{"compound": "La/V co-doped tetragonal HfO₂ (P42/nmc) with 9.38% La and 9.38% V on the cation sites", "system": "fully relaxed, single Hf₂₆La₃V₃O₆₄ SQS", "method": "r2SCAN+rVV10", "remark": "the tetragonal cell is distorted, and is tetragonal only on average", "calculated density [g/cm^3]": 9.484, "effective polar phonon wavenumber [cm^-1]": 235}
{"compound": "(Na, Sc)-codoped w-ZnO with Na on 8.33% and Sc on 8.33% of cation sites", "system": "fully relaxed, single Zn₄₀Na₄Sc₄O₄₈ SQS", "method": "r2SCAN+rVV10", "calculated density [g/cm^3]": 5.226, "effective polar phonon frequency perpendicular to c [cm^-1]": 399, "effective polar phonon frequency for E ∥ c [cm^-1]": 352}
{"compound": "P21/c monoclinic Hf₀.₅Zr₀.₅O₂ in which Se occupies 1.56% of the anion sites", "system": "fully relaxed, single Hf₁₆Zr₁₆O₆₃Se SQS", "method": "r2SCAN+rVV10", "calculated density [g/cm^3]": 8.051, "effective polar phonon wavenumber [cm^-1]": 338}
{"compound": "solid Hf(C5H9N2)4 (C5H9N2 has SMILES CC(=N)C=C(C)[NH-])", "system": "molecular crystal, space group P21/c, Z = 8 in the primitive cell, hypothetical structure based on the Zr analogue", "method": "rev-vdW-DF2", "calculated density [g/cm^3]": 1.657, "length of the crystallographic unique axis [Å]": 8.209}
{"compound": "wurtzite AlN with Be on 4.17% of the cation sites and Ti on 4.17% of the cation sites", "system": "stress-free, one quasi-random Al44Be2Ti2N48 cell", "method": "r2SCAN+rVV10", "calculated density [g/cm^3]": 3.301, "effective polar phonon frequency perpendicular to c [cm^-1]": 663, "effective polar phonon frequency for E ∥ c [cm^-1]": 603}
{"compound": "P21/c monoclinic HfO₂ in which S occupies 1.56% of the anion sites", "system": "Hf₃₂O₆₃S periodic cell, no epitaxial constraint, relaxed lattice", "method": "r2SCAN+rVV10", "calculated density [g/cm^3]": 10.204, "effective polar phonon wavenumber [cm^-1]": 339}
{"compound": "solid FeTi2(OiPr)9Cl", "system": "molecular crystal, space group P-1, 2 formula units per primitive cell, an ordered model of a disordered crystal", "method": "rev-vdW-DF2", "calculated density [g/cm^3]": 1.306}
{"compound": "solid Ba(thd)2(thf)4", "system": "molecular crystal, space group C2/c, 2 formula units per primitive cell", "method": "rev-vdW-DF2", "calculated density [g/cm^3]": 1.282, "length of the crystallographic unique axis [Å]": 9.512}
{"compound": "PtAl", "space_group": "P213", "system": "antisite disorder, long-range order parameter 0.00, where 1 is ordered and 0 random", "method": "GGA-PBEsol", "remark": "the lattice partly rebuilt itself on relaxing; a cell changed shape, which a film might not allow; not fully relaxed", "theoretical density [g/cm^3]": 11.9, "ΔV/V_0 vs. the defect-free crystal with equal site count (uncertainty ≥ 0.5 percentage points) [%]": 7.3}
{"compound": "(Sr, Si)-codoped w-GaN with Sr on 25% and Si on 25% of cation sites", "system": "fully relaxed, single Ga₂₄Sr₁₂Si₁₂N₄₈ SQS", "method": "r2SCAN+rVV10", "calculated density [g/cm^3]": 5.077, "effective polar phonon frequency perpendicular to c [cm^-1]": 437, "effective polar phonon frequency for E ∥ c [cm^-1]": 386}
{"compound": "non-crystalline Ni₄₈Al₁₂C₄₀", "system": "melt-quench model", "method": "GGA-PBEsol", "remark": "some light atoms bonded to each other; not fully relaxed; a learned potential made the glass", "mass per unit volume [g/cm^3]": 6.08}
{"compound": "Hf₀.₅Zr₀.₅O₂:La,V (9.38 and 9.38 cat%, respectively) in the monoclinic P21/c phase", "system": "fully relaxed, single Hf₁₃Zr₁₃La₃V₃O₆₄ SQS", "method": "r2SCAN+rVV10", "calculated density [g/cm^3]": 7.436, "effective polar phonon wavenumber [cm^-1]": 299}
{"compound": "Al₂Cu", "space_group": "I4/mcm, no. 140", "system": "phosphorus atoms randomly occupying aluminum lattice sites, 18% of Al sites, equivalent to 11.9 per 100 total lattice sites", "method": "GGA-PBEsol", "remark": "many defects may have changed form on relaxing; not fully relaxed", "theoretical density [g/cm^3]": 4.58, "ΔV/V_0 vs. the defect-free crystal with equal site count (uncertainty ≥ 0.5 percentage points) [%]": -0.7}
{"compound": "solid Hf2(C7H17N2O)2(OiPr)6 (C7H17N2O has SMILES CN(C)CC([O-])CN(C)C)", "system": "molecular crystal, space group C2/c, 4 formula units per primitive cell, hypothetical packing copied from the Zr analogue, an ordered model of a disordered crystal", "method": "rev-vdW-DF2", "calculated density [g/cm^3]": 1.598, "length of the crystallographic unique axis [Å]": 12.280}
{"compound": "ZrO₂:Y,Gd (P21/c monoclinic), Y on 3.12% and Gd on 3.12% of cation sites, compensating vacancies on 1.56% of O sites", "system": "fully relaxed, single Zr₃₀YGdO₆₃ SQS", "method": "r2SCAN+rVV10", "calculated density [g/cm^3]": 5.824, "effective polar phonon wavenumber [cm^-1]": 345}
{"compound": "AlNi₃", "space_group": "Pm3̄m, no. 221", "system": "aluminum atoms randomly occupying nickel lattice sites, starting from ferromagnetic order, with defects on 4% of nickel positions, or 2.9 out of 100 sites in the crystal", "method": "GGA-PBEsol", "theoretical density [g/cm^3]": 7.54, "ΔV/V_0 vs. the defect-free crystal with equal site count (uncertainty ≥ 0.5 percentage points) [%]": 1.1}
{"compound": "solid Cr(tBu-dad)2", "system": "crystal of discrete molecules packed in P1̄, 4 f.u. in the primitive cell", "method": "rev-vdW-DF2", "calculated density [g/cm^3]": 1.171}
{"compound": "Cu", "space_group": "Fm3̄m, no. 225", "system": "fluorine atoms randomly occupying copper lattice sites, concentration of 5.8 per 100 host sites", "method": "GGA-PBEsol", "remark": "many defects may have changed form on relaxing", "theoretical density [g/cm^3]": 8.87, "ΔV/V_0 vs. the defect-free crystal with equal site count (uncertainty ≥ 0.5 percentage points) [%]": 0.9}
{"compound": "polar orthorhombic (Pca21) ZrO₂ with Sc on 3.12% of the cation sites and H on 1.56% of the anion sites", "system": "fully relaxed, single Zr₃₁ScO₆₃H SQS", "method": "r2SCAN+rVV10", "calculated density [g/cm^3]": 5.951, "effective polar phonon wavenumber [cm^-1]": 312}
{"compound": "Mg-doped m-Hf₀.₂₅Zr₀.₇₅O₂ (P21/c), 3.12 cat% Mg, with 1.56% compensating O vacancies", "system": "fully relaxed, single Zr₂₄Hf₇MgO₆₃ SQS", "method": "r2SCAN+rVV10", "calculated density [g/cm^3]": 6.660, "effective polar phonon wavenumber [cm^-1]": 348}
{"compound": "P42/nmc tetragonal ZrO₂, Nd on 6.25% of cation sites, compensating O vacancies on 1.56% of O sites", "system": "in-plane lattice fixed to the polar phase's (001) plane at 0% biaxial strain, most stable orientation of this phase, one Zr₃₀Nd₂O₆₃ special quasirandom structure", "method": "r2SCAN+rVV10", "calculated density [g/cm^3]": 6.080, "effective polar phonon wavenumber [cm^-1]": 216}
{"compound": "solid Zn2(C6H19N4Si)2(hmds)2 (C6H19N4Si has SMILES CN(C)[Si]([NH-])(N(C)C)N(C)C)", "system": "crystal of discrete molecules packed in P21/c, 2 f.u. in the primitive cell", "method": "rev-vdW-DF2", "calculated density [g/cm^3]": 1.292, "length of the crystallographic unique axis [Å]": 21.672}
{"compound": "baddeleyite-type (P21/c) Hf₀.₅Zr₀.₅O₂ with Ca substituting 3.12% of the cations, dopant-compensating vacancies on 1.56% of the O sites and additional uncompensated vacancies on 1.56% of the O sites", "system": "fully relaxed, single Zr₁₆Hf₁₅CaO₆₂ SQS", "method": "r2SCAN+rVV10", "calculated density [g/cm^3]": 7.713, "effective polar phonon wavenumber [cm^-1]": 347}
{"compound": "tetragonal P42/nmc ZrO₂ co-doped with Y on 6.25% of cation sites and H on 3.12% of anion sites", "system": "fully relaxed, single Zr₃₀Y₂O₆₂H₂ SQS", "method": "r2SCAN+rVV10", "calculated density [g/cm^3]": 6.011, "effective polar phonon wavenumber [cm^-1]": 223}
{"compound": "monoclinic (P21/c) Hf0.5Zr0.5O2 with N on 3.12% of the anion sites and compensating vacancies on 1.56% of the O sites", "system": "clamped to the polar phase's (001) plane at -2% biaxial strain, in its own lowest orientation, one quasi-random Hf16Zr16O61N2 cell", "method": "r2SCAN+rVV10", "calculated density [g/cm^3]": 8.179, "effective polar phonon wavenumber [cm^-1]": 369}
{"compound": "HfN", "space_group": "Fm3̄m, no. 225", "system": "tungsten atoms randomly occupying hafnium lattice sites, 24% of Hf sites, equivalent to 12.0 per 100 total lattice sites", "method": "GGA-PBEsol", "theoretical density [g/cm^3]": 14.6, "ΔV/V_0 vs. the defect-free crystal with equal site count (uncertainty ≥ 0.5 percentage points) [%]": -2.9}
{"compound": "NZr", "space_group": "Fm3̄m, no. 225", "system": "tantalum atoms randomly occupying zirconium lattice sites, 6% of Zr sites, equivalent to 2.9 per 100 total lattice sites", "method": "GGA-PBEsol", "theoretical density [g/cm^3]": 7.82, "ΔV/V_0 vs. the defect-free crystal with equal site count (uncertainty ≥ 0.5 percentage points) [%]": -0.8}
{"compound": "W", "space_group": "Im3̄m, no. 229", "system": "palladium atoms randomly occupying tungsten lattice sites, concentration of 12.0 per 100 host sites", "method": "GGA-PBEsol", "theoretical density [g/cm^3]": 18.8, "ΔV/V_0 vs. the defect-free crystal with equal site count (uncertainty ≥ 0.5 percentage points) [%]": -0.5}
{"compound": "monoclinic (P21/c) Hf0.5Zr0.5O2 with K on 6.25% of the cation sites and compensating vacancies on 4.69% of the O sites", "system": "stress-free, one quasi-random Hf15Zr15K2O61 cell", "method": "r2SCAN+rVV10", "calculated density [g/cm^3]": 7.566, "effective polar phonon wavenumber [cm^-1]": 340}
{"compound": "solid Os(C5Me5)(C10H11) (C10H11 has SMILES [CH2-]C(C)=Cc1ccccc1)", "system": "molecular crystal, space group P21/c, Z = 4 in the primitive cell, hypothetical structure based on the Ru analogue", "method": "rev-vdW-DF2", "calculated density [g/cm^3]": 1.861, "length of the crystallographic unique axis [Å]": 7.102}
{"compound": "Mo", "space_group": "Im3̄m, no. 229", "system": "zinc atoms randomly occupying molybdenum lattice sites, concentration of 3.0 per 100 host sites", "method": "GGA-PBEsol", "theoretical density [g/cm^3]": 10.4, "ΔV/V_0 vs. the defect-free crystal with equal site count (uncertainty ≥ 0.5 percentage points) [%]": -0.3}
{"compound": "non-crystalline Co₃₅Al₆₅", "system": "melt-and-quench model, FM starting guess for the moments", "method": "GGA-PBEsol", "remark": "a learned potential made the glass", "mass per unit volume [g/cm^3]": 4.78}